DFT results

## CaPd5Ge2 (space group Immm)
DFT-r2SCAN results
intensity reflection coefficient at 450 nm: 54 %
intensity reflection coefficient at 550 nm: 59 %
intensity reflection coefficient at 633 nm: 58 %
intensity reflection coefficient at 650 nm: 59 %

## Sr3Pt3Cu (space group C2/m)
DFT-r2SCAN results
average Bader charge of Sr: 1.37 e
average Bader charge of Pt: -1.32 e
average Bader charge of Cu: -0.15 e

## orthorhombic Sc₅Ga₂Ge₂ (scandium gallium germanide) (space group Cmce, orthorhombic)
DFT-r2SCAN results
average Bader charge of Sc: 1.50 e
average Bader charge of Ga: -1.79 e
average Bader charge of Ge: -1.97 e

## orthorhombic CsKCu₂I₄ (cesium potassium copper iodide) (space group I222, orthorhombic)
DFT-HSE06 results
calculated direct band gap: 3.82 eV
calculated Eg (with SOC): 3.56 eV
calculated lowest direct bandgap including spin-orbit interaction: 3.69 eV